At the PBEsol at r2SCAN's lattice level, nitrogen incorporated on the oxygen sublattice paired with sodium incorporated on the zinc sublattice (NO–NaZn) in zincite (zinc oxide) (charge state +2, C1 symmetry) shows a N-O bond distance at the defect site of 1.259 angstrom. According to PBEsol at r2SCAN's lattice, lanthanum incorporated on the zirconium sublattice paired with nitrogen incorporated on the oxygen sublattice (LaZr–NO) in ordered Hf0.5Zr0.5O2 (No. 7) (polar o-phase, alternating Hf/Zr (001) layers, q = 0, 3-coordinate O site, defect point group C1) has a N-O bond distance at the defect site of 1.515 angstrom.